Compound  Symmetry  Case  Theory  Remark  Result
Al3Sc  #221  L12 structure, under a constant hydrostatic pressure of 4 GPa, in tension along [111], other stresses relaxed, stress and strain counted from the hydrostatic state  r²SCAN  past the first instability in r2SCAN  distance between the Al-Al neighbours that the load stretches most (at 32.5% tensile strain) 3.478 Å
NbAl3  I4/mmm  D022 structure, in tension along [001], other stresses relaxed  r²SCAN  -  distance between the Al-Al neighbours that the load stretches most (at 12.5% tensile strain) 3.068 Å; distance between the Al-Al neighbours that the load stretches most (at 15% tensile strain) 3.109 Å